{"compound": "TaMo3Se8", "system": "2D sheet", "method": "GGA-PBEsol", "DOS within ~0.4 eV of EF [states/eV per atom]": 0.386}
{"compound": "WTaSe2Te2", "space_group": "P3m1", "method": "r²SCAN", "DOS within ~0.4 eV of EF [states/eV per atom]": 0.401}